Calculations on Cs2KMg2I7 in I4/mmm with r2SCAN+rVV10 yield a mean atomic volume of 41.9 A^3/atom.
With r2SCAN+rVV10, we obtain for IrTlRbCl6 in P312, trigonal a mean atomic volume of 31.0 A^3/atom.